Calculated properties

| Crystal | System | Method | Remark | Result |
|---|---|---|---|---|
| amorphous InGaZnO4 of low density (4.75 g/cm³) | In atom (neighbours O at 2.07, 2.10, 2.10 and 2.44 Å; H at 1.80 Å; nearest metal Ga at 3.05 Å; 1.8 Å from the defect) at interstitial H (charge -1; as H on metal; nearest metals In at 1.8 Å, Ga at 3.0 Å, Ga at 3.0 Å, In at 3.0 Å and Zn at 3.1 Å) | LAK ΔSCF on r²SCAN geometries | not checked against measurements; a learned potential made the glass; usually not the lowest form at this charge; without the cell's charged background, about 0.2 eV higher per unit of positive charge | ΔBE(In 3d) relative to the In mean in the defect-free film -0.52 eV |
| amorphous In-Ga oxide (In:Ga = 3:1) | In atom (with a share of the trapped electrons; neighbours O at 2.19, 2.20, 2.25, 2.27 and 2.29 Å; nearest metal In at 3.04 Å; 1.97 Å from the defect) at an O vacancy (charge 0; the missing O was bonded to 3 In; nearest metals In at 1.7 Å, In at 2.0 Å, In at 2.1 Å, In at 3.7 Å and In at 3.7 Å) | LAK ΔSCF on r²SCAN geometries | not checked against measurements; a learned potential made the glass; the structure isn't a minimum in HSE06; it may ionize in a larger cell | ΔBE(In 3d) relative to the In mean in the defect-free film -0.34 eV |
| amorphous In-Ga-Zn-O (In:Ga:Zn = 2:3:1) | metal with a share of the trapped electrons at an O vacancy (charge 0) | LAK ΔSCF on r²SCAN geometries | not checked against measurements; a learned potential made the glass; some sites may ionize in a larger cell | In 3d binding energy minus its mean value in the defect-free film (averaged over 5 In sites) -0.62 eV; minimum In 3d core-level binding-energy shift over 5 In sites (relative to the In mean in the defect-free film) -1.16 eV; In 3d chemical shift with respect to the average In 3d binding energy in the defect-free film, highest of 5 sites where that atom is indium -0.14 eV; 1σ spread of the In 3d core-level binding-energy shift over 5 sites where that atom is In 0.43 eV |
| amorphous In-Ga-Zn-O (In:Ga:Zn = 2:1:1) | In atom (neighbours O at 2.06, 2.14, 2.19, 2.28, 2.30 and 2.42 Å; nearest metal Zn at 3.03 Å), defect-free, quenched sample 4 | LAK ΔSCF on r²SCAN geometries | not checked against measurements; a learned potential made the glass | ΔBE(In 3d) relative to the In mean in the defect-free film 0.19 eV |
| amorphous In-Zn mixed oxide with a molar In-to-Zn ratio of 1:2 | In atom (neighbours O at 2.06, 2.08, 2.17, 2.20 and 2.23 Å; nearest metal Zn at 2.90 Å), defect-free, quenched sample 2 | HSE06 ΔSCF on r²SCAN geometries | not checked against measurements; a learned potential made the glass | ΔBE(In 3d) relative to the In mean in the defect-free film 0.23 eV |
| amorphous In-Ga mixed oxide with a molar In-to-Ga ratio of 2:1 | In atom (with a share of the trapped electrons; neighbours O at 2.09, 2.25, 2.35, 2.40, 2.42 and 2.46 Å; nearest metal In at 2.90 Å; 6.41 Å from the defect) at interstitial H (charge -1; as a hydroxyl; nearest metals Ga at 2.3 Å, In at 2.6 Å, Ga at 2.7 Å, In at 3.0 Å and Ga at 3.5 Å) | r²SCAN ΔSCF | not checked against measurements; a learned potential made the glass; it may ionize in a larger cell; metals trap two of the electrons, and in HSE06 such forms are almost never as stable as charge +1; includes a lasting rearrangement of the glass; without the cell's charged background, about 0.2 eV higher per unit of positive charge | ΔBE(In 3d) relative to the In mean in the defect-free film -0.58 eV |
| amorphous In2O3 | In atom (neighbours O at 2.06, 2.13, 2.13, 2.23 and 2.51 Å; H at 1.79 Å; nearest metal In at 3.16 Å; 1.79 Å from the defect) at interstitial H (charge -1; as H on metal; nearest metals In at 1.8 Å, In at 1.9 Å, In at 2.8 Å, In at 2.9 Å and In at 3.5 Å) | HSE06 ΔSCF on r²SCAN geometries | not checked against measurements; a learned potential made the glass; usually not the lowest form at this charge; without the cell's charged background, about 0.2 eV higher per unit of positive charge | ΔBE(In 3d) relative to the In mean in the defect-free film -0.27 eV |
| amorphous In-Ga mixed oxide with a molar In-to-Ga ratio of 1:1 | In atom (with a share of the trapped electrons; neighbours O at 2.12, 2.34, 2.34, 2.40 and 2.43 Å; nearest metal In at 2.93 Å; 4.24 Å from the defect) at interstitial H (charge -1; as a hydroxyl; nearest metals Ga at 2.5 Å, In at 2.6 Å, Ga at 2.8 Å, In at 3.2 Å and In at 3.3 Å) | LAK ΔSCF on r²SCAN geometries | not checked against measurements; a learned potential made the glass; metals trap two of the electrons, and in HSE06 such forms are almost never as stable as charge +1; without the cell's charged background, about 0.2 eV higher per unit of positive charge | ΔBE(In 3d) relative to the In mean in the defect-free film -0.32 eV |